Calculated properties

According to r2SCAN+D4, the V(Sb)^{0} defect (next to 1 Al and 3 In) in trigonal indium aluminum antimonide In2AlSb3 (P3m1, no. 156) (24-atom cell, from the pure elements) (remark: doubtful: it includes the strain energy of another functional's geometry) has a formation energy of 2.74 eV. At the PBE level, tetragonal niobium telluride Nb5Te4 (I4/m, no. 87) shows a density of states within about 0.4 eV of the Fermi level of 0.606 states/eV per atom. At the PBEsol level, hexagonal intermetallic MoOs (P-6m2, no. 187) shows a formation energy of 0.08 eV per atom. At the SevenNet-0 (machine-learned potential) level, the Nb(Al)^{0} defect in full-Heusler NbFe2Al (Fm-3m, no. 225) (32-atom cell, from the pure elements) shows a formation energy of 1.75 eV.